## BaScZn4 [Pmmm]
SOGGA11 results
density of states within about 0.2 eV of the Fermi energy: 0.792 states/eV per atom

## Fe2Pd [#65]
r2SCAN results
remark: doubtful: it relaxed to a cell whose proportions differ from the given one's by over 8%
density of states within about 0.2 eV of the Fermi energy: 0.651 states/eV per atom
electron spin polarization in an energy window around E_F: -61.24 %
G_Hill: 45.19 GPa
E_VRH: 124.7 GPa
maximum local spin moment: 3.150 μ_B
VRH Poisson's ratio: 0.379

## GeSn4C [#8], at 1.5 GPa
v2-sregTM results
density of states within about 0.2 eV of the Fermi energy: 0.131 states/eV per atom

## hexagonal close-packed Mg, -3.6% uniaxial strain along [11-20], other dimensions held
r2SCAN results
density of states within about 0.2 eV of the Fermi energy: 0.356 states/eV per atom
⟨v_F⟩: 9.329 10⁵ m/s
ħω_p (directional average): 7.321 eV
ρ_0λ averaged over transport directions: 10.82 10⁻¹⁶ Ω m²
uniaxial stress (+ tensile, − compressive): -2.926 GPa

## Hf2Ti2O [P-3m1]
MGGAC results
density of states within about 0.2 eV of the Fermi energy: 0.712 states/eV per atom

## Cu5S2SeTe2 [#160]
rMS-RPBEl results
density of states within about 0.2 eV of the Fermi energy: 0.743 states/eV per atom

## infinite-layer LaNiO2, -3% biaxial strain in the (100) plane, other dimensions held
WC results
density of states within about 0.2 eV of the Fermi energy: 0.315 states/eV per atom
⟨v_F⟩: 5.018 10⁵ m/s
maximum local spin moment: 0.000 μ_B

## RuGe2 [#12], at 20 GPa
LDA results
density of states within about 0.2 eV of the Fermi energy: 0.189 states/eV per atom

## SnCuGe [#216]
HSE12s results
remark: doubtful
density of states within about 0.2 eV of the Fermi energy: 0.459 states/eV per atom
⟨v_F⟩: 11.01 10⁵ m/s

## Cu2SnTe3 [#44], +1% biaxial strain in the (010) plane
AM05 results
density of states within about 0.2 eV of the Fermi energy: 0.145 states/eV per atom

## 3R-NbS2 [#160]
optB88-vdW results
density of states within about 0.2 eV of the Fermi energy: 0.980 states/eV per atom
⟨v_F⟩: 2.113 10⁵ m/s

## Nb3Ru [#225], at 15 GPa
r2SCAN results
density of states within about 0.2 eV of the Fermi energy: 0.505 states/eV per atom
⟨v_F⟩: 5.923 10⁵ m/s

## VCo2 [#71]
LDA results
density of states within about 0.2 eV of the Fermi energy: 1.507 states/eV per atom
⟨v_F⟩: 2.333 10⁵ m/s
electron spin polarization in an energy window around E_F: -37.67 %
maximum local spin moment: 0.780 μ_B

## Pb2Si5C [#35]
LAK results
density of states within about 0.2 eV of the Fermi energy: 0.277 states/eV per atom

## BaZnGe [P63/mmc]
HSE06 results
density of states within about 0.2 eV of the Fermi energy: 0.120 states/eV per atom

## BaNi3Li2 [#191], on the lattice of BaNi3Zn2
TM results
density of states within about 0.2 eV of the Fermi energy: 0.427 states/eV per atom
maximum local spin moment: 0.000 μ_B